Computed values

Crystal & Symmetry & Case & Theory & Result \\
\hline
BaCaTc$_{2}$O$_{6}$ & Pmc2$_{1}$ & species: O2 & r2SCAN meta-GGA & energy liberated on incorporation of O$_{2}$ 2.89 eV per molecule; first-step O$_{2}$ uptake by mass 3.4 % \\
KCd$_{2}$Zn$_{2}$Sb$_{3}$ & P6$_{3}$/mmc & - & r2SCAN+rVV10 & calculated bandgap energy 0.14 eV \\
PtScF$_{6}$ & P$\bar{1}$ & - & r2SCAN meta-GGA & net spin moment 0.00 μB per atom \\
LaNi$_{3}$Mn$_{4}$O$_{12}$ & P1 & - & r2SCAN meta-GGA & density 5.63 g/cm^3; cohesive energy of the solid 5.22 eV per atom \\
LiPd$_{2}$Sn & Fm$\bar{3}$m & - & DFT (PBE) & E$_{form}$ -0.65 eV per atom \\
Fe$_{2}$OI$_{2}$ & I4/mmm & - & r2SCAN meta-GGA & site magnetic moment (max.) 3.19 μB; magnetization 0.00 T; magnetic energy difference ΔE = E$_{other}$ − E$_{FM}$ (lowest-energy other order) -48 meV per magnetic atom \\
TlAlTi3O8 & R-3m & - & HSE06 hybrid DFT & calculated E$_{g}$^dir 3.62 eV \\
BiZnO$_{2}$Cl & P2$_{1}$/m & - & HSE06 with spin-orbit coupling & direct–fundamental bandgap difference ΔE$_{g}$ in HSE06 with SOC 0.38 eV \\
RuO(SeO$_{3}$) & C2/m & - & HSE06+D3 & site magnetic moment (max.) 0.80 μB; magnetization 0.00 T \\
V$_{4}$C$_{2}$N & C2/c & - & r2SCAN meta-GGA & density 5.82 g/cm^3; decomposition energy (negative if stable) 46 meV atom⁻¹; cohesive energy of the solid 6.34 eV per atom; Fermi-level density of states 0.54 per eV per atom \\
BaO & Cmcm & - & DFT (PBE) & mean atomic volume 25.0 Å³/atom \\
quartz-type BPO4 & P3121 & - & r2SCAN meta-GGA & E$_{form}$ -2.44 eV per atom \\